First-principles data

* Y2Cu6Al in P-3m1: r2SCAN meta-GGA volume 15.9 Å³/atom
* Y2OsB6 in Pbam: r2SCAN meta-GGA volume 10.7 Å³/atom
* NaOsBr5 in C2/c: r2SCAN+rVV10 volume 27.5 Å³/atom
* Ca2CuAu6 in P-3m1: r2SCAN meta-GGA volume 19.8 Å³/atom
* LiCu3Br4 in I-42m: r2SCAN meta-GGA volume 23.1 Å³/atom
* Sr6Al2Sn in Immm: r2SCAN meta-GGA volume 39.3 Å³/atom
* Y6P3TeSe2 in C2/m: r2SCAN meta-GGA volume 24.3 Å³/atom
* Y10NiCd3 in P63/mmc: r2SCAN meta-GGA volume 28.3 Å³/atom
* Rb2HfS3 in Cmcm: r2SCAN+rVV10 volume 30.0 Å³/atom
* TiFeIr4Zn2 in P4/mmm: r2SCAN meta-GGA volume 13.8 Å³/atom
* Pd6ZnSb2 in P-62m: r2SCAN meta-GGA volume 16.4 Å³/atom
* K2PaF6 in P-62m: r2SCAN meta-GGA volume 15.5 Å³/atom